When alpha-Bi2B8O15 is calculated with r2SCAN meta-GGA, the average self-force constant of Bi is 228 N/m, the average self-force constant of B is 630 N/m and the average self-force constant of O is 423 N/m.